DFT results

DFT (r2SCAN) gives ZnCrO4 [#63] a calculated min. direct gap of 2.24 eV.